{"compound": "AsIn₂P", "space_group": "P4̄m2", "system": "ε_biax = -0.5% in the (001) plane", "method": "GFN1-xTB (tight binding)", "energy relative to the unstrained cell [meV/atom]": 0.262, "mean in-plane stress, positive in tension [GPa]": -0.312}